Calculations on Li2PbSiSeS3 (space group #8) with r2SCAN yield a 3p orbital population per S atom (occupied states) of 4.9 and an occupied S 3p band centre relative to the VBM of -2.25 eV.
Calculations on Rb2Ag2MgCl6 (space group R-3m) with r2SCAN+rVV10 yield an energy separation ΔE to the next valence band of 0.00 eV.